Task: estimate the hybrid DFT (HSE06) result for Co substituting for Pt (next to 8 Al, 1 Cu, 4 Ni and 1 Pt) in Pt2Ni3CuAl6 in Cm (1 in 6) (remark: doubtful: it includes the strain energy of another functional's geometry).
Answer: substitution energy 1.8 eV